DFT results

Task: estimate the optB86b-vdW result for rhombohedral Ga$_{3}$B$_{2}$P$_{3}$Sb$_{2}$ (space group R3m) (+1% (0001) biaxial strain).
Answer: density of states N(E) averaged over approximately E$_{F}$ ± 0.2 eV 0.107 states/eV per atom